When a Lu₃Pt/amorphous HfSiO₄ gate stack is calculated with r²SCAN (remark: a learned potential made the glass; this method failed a lab check: effective work function on HfO₂), the effective work function (EWF) is 3.84 eV.